{"compound": "Ba5Nb4O15(0001)/Ag2SeO4(001) junction", "method": "r2SCAN+rVV10", "work per unit area to separate the interface into two free surfaces [J/m2]": 0.68, "minimum atom–atom distance between film and substrate [Å]": 2.35, "potential step due to the interface dipole [eV]": -3.48}
{"compound": "Pnna GeAsSe(001) on R-3c Ga2O3(01-12)", "method": "r2SCAN+rVV10", "work per unit area to separate the interface into two free surfaces [J/m2]": 0.53, "minimum atom–atom distance between film and substrate [Å]": 2.74, "potential step due to the interface dipole [eV]": -0.94}
{"compound": "SrMg(100)/Ti9Se2(010) junction", "method": "r2SCAN+rVV10", "work per unit area to separate the interface into two free surfaces [J/m2]": 1.73, "minimum atom–atom distance between film and substrate [Å]": 2.69, "Φ(film) − Φ(substrate) [eV]": -0.56}
{"compound": "V3Sb(110)/AlP(110) junction", "method": "r2SCAN+rVV10", "remark": "this method failed a lab check: work of separation", "work per unit area to separate the interface into two free surfaces [J/m2]": 3.65}
{"compound": "Hf2Ge(211)/Co2Si(101) junction", "method": "r2SCAN+rVV10", "work per unit area to separate the interface into two free surfaces [J/m2]": 4.39, "minimum atom–atom distance between film and substrate [Å]": 2.22, "Φ(film) − Φ(substrate) [eV]": -0.67}
{"compound": "Ta2GaC(0001)/V2O5(001) junction", "method": "r2SCAN+rVV10", "remark": "this method failed a lab check: work of separation", "work per unit area to separate the interface into two free surfaces [J/m2]": 4.00}
{"compound": "Pm-3m TiTc(100) on Im-3m Nb(100)", "method": "r2SCAN+rVV10", "work per unit area to separate the interface into two free surfaces [J/m2]": 5.28, "minimum atom–atom distance between film and substrate [Å]": 2.31, "Φ(film) − Φ(substrate) [eV]": 0.56}
{"compound": "Sr2PdO3(001)/AlAs(111)A junction", "method": "r2SCAN+rVV10", "work per unit area to separate the interface into two free surfaces [J/m2]": 1.50, "minimum atom–atom distance between film and substrate [Å]": 1.80, "potential step due to the interface dipole [eV]": -2.23}
{"compound": "Fe(110)/Sn-terminated Zr2SnC(0001) interface", "method": "r2SCAN+rVV10", "reversible work per unit area to separate the interface into two free surfaces [J/m2]": 3.51, "effective work of adhesion min(W_sep, 2γ_metal) [J/m2]": 3.51, "contact angle θ [°]": 76, "film–substrate separation [Å]": 2.27}
{"compound": "Ti(0001)/rhombohedral InSe(0001) junction", "method": "r2SCAN+rVV10", "remark": "this method failed a lab check: work of separation", "work per unit area to separate the interface into two free surfaces [J/m2]": 2.30}
{"compound": "P-3m1 BaMg2Sb2(0001) on I-42m Cu2CdGeSe4(001)", "method": "r2SCAN+rVV10", "work per unit area to separate the interface into two free surfaces [J/m2]": 0.70, "minimum atom–atom distance between film and substrate [Å]": 2.54, "potential step due to the interface dipole [eV]": -0.50}
{"compound": "Ti2AlN(0001)/LaInO3(110) junction", "method": "r2SCAN+rVV10", "remark": "this method failed a lab check: work of separation", "work per unit area to separate the interface into two free surfaces [J/m2]": 3.68}
{"compound": "CrSb(10-10)/ScGe(010) junction", "method": "r2SCAN+rVV10", "work per unit area to separate the interface into two free surfaces [J/m2]": 1.61, "minimum atom–atom distance between film and substrate [Å]": 2.72, "Φ(film) − Φ(substrate) [eV]": 2.22}
{"compound": "LaSb5O12(10-11)/Ca2GeO4(101) junction", "method": "r2SCAN+rVV10", "work per unit area to separate the interface into two free surfaces [J/m2]": 1.43, "minimum atom–atom distance between film and substrate [Å]": 2.05, "potential step due to the interface dipole [eV]": 3.32}
{"compound": "IrO2(110)/ZrS(001) junction", "method": "r2SCAN+rVV10", "work per unit area to separate the interface into two free surfaces [J/m2]": 3.06, "minimum atom–atom distance between film and substrate [Å]": 2.02, "Φ(film) − Φ(substrate) [eV]": 2.78}
{"compound": "Na(110)/WB(112) interface", "method": "r2SCAN+rVV10", "reversible work per unit area to separate the interface into two free surfaces [J/m2]": 1.38, "effective work of adhesion min(W_sep, 2γ_metal) [J/m2]": 0.53, "contact angle θ [°]": 0, "film–substrate separation [Å]": 2.30}